Computed values

Within DFT (PBEsol), RuMnO4 (ruthenium manganese oxide) (Pmmm, orthorhombic) ((001) biaxial strain, ε = -3%) is found to have a density of states within about 0.4 eV of the Fermi level of 0.518 states/eV per atom, a spin polarisation near the Fermi level of -0.11 %, a largest spin moment on one atom of 2.395 μB, an energy relative to the unstrained cell of 35.88 meV/atom and a mean in-plane stress, positive in tension of -19.74 GPa. TiTaGeSi3 (C222) (-3% biaxial strain in the (010) plane) was studied in LDA+SOC, where its density of states within about 0.4 eV of the Fermi level equals 0.294 states/eV per atom. Within BLYP, Co3IrSi8 (Cmmm) is found to have a density of states within about 0.4 eV of the Fermi level of 0.339 states/eV per atom. Within AM05, Pt10AuAlP2 (platinum gold aluminum phosphide) (Pmmm, orthorhombic) (remark: doubtful) is found to have a density of states within about 0.4 eV of the Fermi level of 0.461 states/eV per atom. CsTlNb2O7 (cesium thallium niobium oxide) (P4/mmm, tetragonal) (at p = 8 GPa) was studied in DFT (PBEsol), where its density of states within about 0.4 eV of the Fermi level equals 0.250 states/eV per atom. VMo2N3 (vanadium molybdenum nitride) (P-6m2, hexagonal) was studied in DFT (PBEsol), where its density of states within about 0.4 eV of the Fermi level equals 0.487 states/eV per atom. Cu2FeSnSe4 (copper iron tin selenide) (Fmm2, orthorhombic) ((100) biaxial strain, ε = -0.8%) was studied in DFT (PBE), where its density of states within about 0.4 eV of the Fermi level equals 0.412 states/eV per atom, its largest spin moment on one atom equals 3.105 μB, its energy relative to the unstrained cell equals 0.926 meV/atom and its mean in-plane stress, positive in tension equals -0.772 GPa. ReMoO6 (P6/mmm) (+3% biaxial strain in the (10-10) plane) was studied in DFT (PBE) (remark: doubtful), where its density of states within about 0.4 eV of the Fermi level equals 0.239 states/eV per atom.